Simulation summary

G0W0 with the Bethe-Salpeter equation (from r2SCAN) gives Rb3KB4F16 in No. 115 a calculated optical energy gap from BSE on top of G0W0 of 11.53 eV and a calculated excitonic binding energy entering the optical bandgap of 1.76 eV.